Compound, Symmetry, Theory, Result
Cr2Ge, P-3m1, r2SCAN meta-GGA, density ρ 6.42 g/cm^3; cohesion energy 3.56 eV atom⁻¹; D(EF) 0.39 per eV per atom
MgTcO3, R3c, r2SCAN meta-GGA, density ρ 5.35 g/cm^3; cohesion energy 5.48 eV atom⁻¹
Sb5B24O2N22Br6F, P1, r2SCAN+rVV10, density ρ 3.39 g/cm^3; energy above the convex hull of competing phases 22 meV per atom; cohesion energy 6.08 eV atom⁻¹
Ba3B16O8, C2, r2SCAN meta-GGA, density ρ 4.01 g/cm^3; cohesion energy 6.31 eV atom⁻¹
CoFeIn2O6, P3m1, r2SCAN+U, density ρ 6.34 g/cm^3; energy above the convex hull of competing phases 66 meV per atom
Ti2CuSn, I4/mcm, r2SCAN meta-GGA, density ρ 6.75 g/cm^3; energy above the convex hull of competing phases 63 meV per atom; cohesion energy 4.39 eV atom⁻¹; D(EF) 0.48 per eV per atom
Ni2Hf2Ti3O12, Pc, r2SCAN+U, density ρ 6.44 g/cm^3; energy above the convex hull of competing phases 73 meV per atom
Ag3AlP2, P1, r2SCAN+rVV10, density ρ 6.12 g/cm^3; energy above the convex hull of competing phases 72 meV per atom; cohesion energy 3.57 eV atom⁻¹; D(EF) 0.15 per eV per atom